At the r2SCAN+D3(BJ) level, Se substituting for N (site 5 of 6) in InGa3Al2N6 [P3m1] (1 in 18) (remark: doubtful) shows a total spin moment per cell of 0.118 μB and a maximum site-projected spin moment of 0.005 μB.
According to vdW-DF-C09, a Cl-on-O substitution (Cl_{O}) (site 1 of 4) in LaYTa₂O₈ [#3] (12.5% Cl doping) has a total spin moment per cell of 1 μB and a maximum site-projected spin moment of 0.596 μB.
At the PET-OMat-S (machine-learned potential) level, a neutral As interstitial in In2GaSbAs2 [P3m1] (36-atom cell, from the pure elements) shows a defect formation enthalpy ΔH_f of 2.0 eV.
According to PBE+D3, K₃Cl₂Br(001) [#71] (film thickness 20.7 Å) has a calculated direct band gap of 4.207 eV.
At the optB88-vdW level, WMoSi₄(110) [#123] (film thickness 4.5 Å) shows a calculated energy band gap of 0.0 eV.
According to DFT-LDA, a 2D slab of Sb₂S₃ [#62] (3 ML) has an ionization potential (IP) of 5.6 eV.
According to PET-OMAD-S (machine-learned potential), HfNbN2 [P-6m2] (remark: without LO-TO splitting) has a maximum zone-center phonon frequency (no LO-TO splitting) of 621 1/cm.
According to r²SCAN, a Br-on-Se substitution (Br_{Se}) in Cd₂SeTe [#160] (1 out of 7) has a unit-cell parameter a of 4.542 Å, a lattice parameter c of 22.00 Å, a ⟨d⟩ from the doped site to its 4 NNs of 2.965 Å and a relative change in volume per atom of 2.347 %.
At the LAK level, KCu₃S₂(100) [#12] (film thickness 6.6 Å) shows a work function Φ of 3.2 eV.
At the r²SCAN level, AgMgZn [#63] (remark: doubtful: the cell and its end members may not have kept one structure) shows an energy of mixing ΔE_mix (reference states: AgZn₂ and AgMg₂, both in space group P63/mmc) of -65.22 meV per atom.
According to DFT-LDA, Mo4S5Se3 [P3m1] has a calculated max. energy gap near E_F of 0.470 eV and a calculated HOMO-LUMO gap of 0.470 eV.
According to HSE06@PBE, a sheet of Bi2InSbTe6 (remark: doubtful) has an ionization potential (IP) of 5.5 eV.